| crystal | case | functional | remark | ionization potential [eV] |
|---|---|---|---|---|
| PtPdS4 | 2D sheet, +3% biaxial strain in its plane | rev-vdW-DF2 | - | 6.18 |
| SnSSe | 2D sheet | DFT (PBE) | - | 5.92 |
| ordered Sn0.75Ge0.25Te | 2D sheet | DFT (PBE) | doubtful | 4.04 |
| molybdenum diselenide | 2D sheet | DFT (PBEsol) | - | 5.36 |
| gallium selenide | 2D sheet, +2.4% biaxial strain in its plane | DFT (PBE) | - | 5.74 |
| BiSb5Te9 | 2D sheet, +0.5% uniaxial strain along a shortest lattice vector | DFT (PBE) | - | 5.08 |
| ordered Hf0.75Ti0.25Se2 | 2D sheet, +1% uniaxial strain in its plane, at right angles to a shortest lattice vector, other dimensions held | DFT (PBE) | - | 5.49 |
| molybdenum ditelluride | 2D sheet, +1.6% uniaxial strain in its plane, at right angles to a shortest lattice vector, other dimensions held | DFT (PBEsol) | - | 4.97 |
| Ge3Si3P4As2 | 2D sheet, +4% biaxial strain in its plane | DFT (PBE) | - | 5.41 |
| WSSe | sheet | r²SCAN+rVV10 | doubtful | 5.99 |
| potassium iodide | 2D sheet | DFT (LDA) | - | 5.97 |
| NiCl2 | sheet, -1.2% biaxial strain in its plane | PBE+U | - | 7.62 |
| MoSSe | 2D sheet | DFT (PBE) | doubtful | 6.00 |
| tin diselenide | 2D sheet | DFT (r2SCAN) | - | 6.37 |
| Cu2WS4 | sheet, +1% biaxial strain in its plane | rev-vdW-DF2 | - | 5.83 |
| PbSnI4 | 2D sheet | DFT (PBE) | - | 6.07 |